Computed values

Q: What does evGW@r2SCAN give for TiBa6O8 [Fm-3m]?
A: The computed smallest direct gap is 3.411 eV.

Q: What does DFT (LDA) give for Li7Rh [Fm-3m] (under +1.12% shear between [001] and [110])?
A: The computed band gap is 0.00 eV.

Q: What does DFT (LDA) give for GaAlNi3V [Pmm2] (with the lattice vectors of TaNi3AlGa)?
A: The net moment is 0.00 μB/atom.

Q: What does HISS+SOC give for PtMoSi [Cmmm]?
A: The volume is 14.3 Å³/atom.

Task: estimate the WC result for TiIrCoPt [F-43m].
Answer: density of states within about 0.2 eV of the Fermi level 1.472 states/eV per atom, mean Fermi velocity 1.841 10⁵ m/s, spin polarisation near the Fermi level -43.68 % and largest spin moment on one atom 1.414 μB

Q: What does DFT-PBEsol give for perovskite rubidium calcium hydride (under biaxial strain of +1.6% in the (001) plane)?
A: The computed band gap is 3.05 eV.

Task: estimate the N12 result for Ti2CoTe4 [C2/m].
Answer: energy of formation -0.60 eV/atom

Task: estimate the r2SCAN+D3(BJ)-ATM result for CCl3F3Ge [C2/m].
Answer: volume 21.8 Å³/atom

Q: What does DFT-r2SCAN give for AlB2N2P [Imm2]?
A: The volume is 9.0 Å³/atom.

Task: estimate the DFT-r2SCAN result for cubic tin dioxide [Pa-3].
Answer: lattice constant a 5.109 Å, density 7.506 g/cm³ and mean distance to the nearest neighbour 2.087 Å
Experimentally, SnO2 (P42/mnm) has a density of 7 g/cm³ (288 to 298 K).

Q: What does MACE-MPA-0 (machine-learned potential) give for Hf3Mg5 [I4/mmm]?
A: The shear modulus (Hill average) is 31.00 GPa, the Young's modulus (Hill average) is 80.09 GPa, the elastic constant C11 is 78.79 GPa, the elastic constant C12 is 62.50 GPa, the elastic constant C13 is 52.55 GPa and the elastic constant C33 is 84.81 GPa.

Q: What does WC give for InGa2Ni6 [C2/m] (remark: doubtful: it includes the strain energy of another functional's geometry)?
A: The energy of formation is -0.14 eV/atom.

Q: What does BEEF-vdW give for KHSe [P21/m] (on the lattice of RbHSe)?
A: The shear modulus (Hill average) is 3.95 GPa, the Young's modulus (Hill average) is 9.77 GPa, the Poisson's ratio (Hill average) is 0.237, the longitudinal speed of sound in a polycrystal is 2.355 km/s and the transverse speed of sound in a polycrystal is 1.382 km/s.

Task: estimate the DFT (LDA) result for Au5Zn3 [P4/mmm] (+1.5% biaxial strain in the (001) plane).
Answer: density of states within about 0.2 eV of the Fermi level 0.235 states/eV per atom

Task: estimate the DFT-HSE06 result for AgV7 [Im-3m].
Answer: lowest optical phonon at the zone centre (negative if imaginary) 84.99 cm⁻¹

Task: estimate the DFT-r2SCAN result for TiZrGe2Se2 [P4mm] (with the lattice vectors of ZrTiSi2Se2).
Answer: mean distance to the nearest neighbour 2.640 Å and mean distance from the Ge site to its 8 nearest neighbours 2.647 Å